First-principles data

Calculations on monoclinic Cl₄H₂Si₂ (P2₁/c) (+1% uniaxial strain along [001]) with MS-PBEl (remark: doubtful) yield a mh* (harmonic average over directions) of 7.337 m0.